PBEsol on r2SCAN geometries predicts that Tl substituting for Si at the (111) coherent twin boundary in cubic SiC (F-43m) (a rotation twin, charge -1) (remark: not checked against measurements) has a dopant segregation energy at the site closest to the fault plane, taken from the side of the polar fault with the lower dopant energy, negative values meaning segregation is favored of -0.014 eV.
rev-vdW-DF2//r2SCAN+rVV10 gives an inhibitor layer of (dimethylamino)trimethylsilane (bound by SiMe3(NMe2) + H* → SiC3H9* + C2H7N) on amorphous HfO2 with 6.7 OH per 100 Å² of surface (1.19 nm² cell) (remark: r2SCAN+rVV10 missed its lab check on layers' densities and losses; one patch of a glass that a learned potential made; sensitive to the site) a mean reaction energy of the molecules added between 0 and 0.8 per nm² of -0.89 eV, a mean reaction energy of the molecules added between 0.8 and 1.7 per nm² of -0.92 eV, a mean reaction energy of the molecules added between 1.7 and 2.5 per nm² of -0.64 eV and a mean reaction energy of the molecules added between 2.5 and 3.3 per nm² of -0.32 eV.
transition-state theory on HSE06-D3(BJ)//r2SCAN+rVV10 predicts that the reaction HfCl4 → HfCl3* + Cl* on amorphous MoO3 with 4.1 OH/nm² (model of the native oxide on Mo) (1.46 nm² cell, gas at 10 Pa) (remark: r2SCAN+rVV10 missed its lab check on sticking probabilities; an upper limit; from a constrained structure, not a true saddle; one patch of a glass that a learned potential made; with estimated vibrations) has a lg(k/s⁻¹) for the reaction starting from the adsorbed state, 250 °C of 7.7.
ωB97M-V/SMD//B3LYP-D4 predicts that Si-O bond breaking (Sn silicate cluster: Si(OH)3-OSn(OH)3, attacking species: H2O, assisting species: H3PO4, solvent: water) (3 further explicit waters, etchant at 1 mol/L, associative path) (remark: this method missed its lab check; includes the metal's uptake of water; the metal may hold too few waters; forms with a further bridge, which can be much lower, were left out) has a free energy of the pre-reaction complex with respect to the isolated reactants at 25 °C of -41.1 kJ/mol, a free energy of the Si–O bond-forming transition state TS1 relative to the isolated reactants at 25 °C of 18.2 kJ/mol, a free energy of intermediate 1 (adduct) at 25 °C with respect to the separated reactants of 12.6 kJ/mol, a relative free energy of the second transition structure (H transfer) at 25 °C, with the sum of the isolated reactants set to zero of 17.5 kJ/mol, a second-intermediate free energy referenced to the free reactants (adduct, 25 °C) of 16.2 kJ/mol and a ΔG(INT3, adduct) vs. separated reactants at 25 °C of 0.6 kJ/mol.